{"compound": "α-cristobalite SiO₂(101) surface with 4.9 single silanol groups per nm²", "system": "band of the antisymmetric Mo-Cl stretch of Cl bonded to Mo (one mode per cell) at the reacting site after the step O-MoCl4* + H2S → O-MoCl3(SH)* + HCl (earlier: MoCl5 binds at O-H and loses Cl as HCl), computational cell 1.6 nm² in area", "method": "rev-vdW-DF2", "remark": "such values missed their lab check in r2SCAN+rVV10; the product may have lower forms; less sure, as it couples to atoms that were held", "harmonic wavenumber [cm-1]": 369}